| Compound | Space group | Case | Method | Remark | Result |
|---|---|---|---|---|---|
| Nb$_{2}$ZrTiN$_{4}$ | P3m1 | with the lattice vectors of Hf$_{2}$ZrTiN$_{4}$ | HSE06 | - | calculated bandgap 0.00 eV |
| tantalum(IV) sulfide | P-3m1 | with the lattice vectors of TaSe$_{2}$ | rVV10 | - | electronic density of states near the Fermi level (within about 0.2 eV) 0.665 states/eV per atom; average Fermi velocity 4.319 10⁵ m/s |
| LiGaSeS | I212121 | - | r²SCAN | - | atomic volume 21.6 Å^3/atom |
| TiTaNi$_{2}$Si$_{2}$ | Amm2 | - | PBEsol | - | electronic density of states near the Fermi level (within about 0.2 eV) 0.618 states/eV per atom; Hill shear modulus 55.26 GPa; polycrystalline Young's modulus (Hill) 150.2 GPa; ν$_{H}$ 0.359; aggregate compressional wave velocity V$_{P}$ 5.491 km s⁻¹; transverse sound velocity v$_{t}$ of the polycrystalline aggregate 2.575 km s⁻¹ |
| Ga$_{6}$N$_{2}$P$_{3}$As | P3m1 | +1% (0001) biaxial strain | PBEsol | - | lowest ω$_{opt}$(Γ) (< 0 if imaginary) 43.12 1/cm |
| Al$_{6}$BAs$_{7}$ | R3m | - | HSE06 | doubtful: it includes the strain energy of another functional's geometry | formation energy per atom -0.44 eV/atom |
| CdZn$_{3}$Se$_{4}$ | P-4m2 | -0.75% (110) biaxial strain | Stillinger-Weber (force field) | without LO-TO splitting | maximum zone-center phonon frequency (no LO-TO splitting) 332 1/cm |
| Pb$_{3}$Zn$_{3}$SeTe$_{5}$ | P3m1 | pressure: 1.5 GPa | r²SCAN | - | atomic volume 33.6 Å^3/atom |
| AlSnSe3 | P-31m | - | r²SCAN+D3(BJ) | - | lowest ω$_{opt}$(Γ) (< 0 if imaginary) 42.46 1/cm |
| MgYZn$_{2}$Ga | I-4m2 | - | SCAN | - | calculated bandgap 0.00 eV |
| InAl$_{4}$N$_{2}$Sb$_{3}$ | R3m | - | PBEsol | doubtful | electronic density of states near the Fermi level (within about 0.2 eV) 0.248 states/eV per atom |
| ScGaF$_{6}$ | Fm-3m | with the lattice vectors of ScAlF$_{6}$ | HSE06 | - | ⟨d$_{NN}$⟩ 1.865 angstrom; avg. NN distance at the Ga site (6 neighbors) 1.850 angstrom |
| Lu$_{3}$Pd$_{6}$Ag$_{2}$Au | C2/m | - | MS-B86bl | - | electronic density of states near the Fermi level (within about 0.4 eV) 0.302 states/eV per atom |
| KSeO2F | P21/m | +1.6% uniaxial strain along [100] | G0W0+BSE | - | lowest direct exciton binding energy 2.666 eV; lowest dipole-allowed exciton energy 4.516 eV; RI at 589 nm (incl. excitons) 1.578 |
| B$_{4}$Al$_{3}$Sb$_{4}$As$_{3}$ | R3m | - | MS-B86bl | - | electronic density of states near the Fermi level (within about 0.4 eV) 0.101 states/eV per atom |
| Pt$_{6}$Zn$_{2}$N | Fm-3m | - | rev-vdW-DF2 | - | electronic density of states near the Fermi level (within about 0.2 eV) 0.592 states/eV per atom |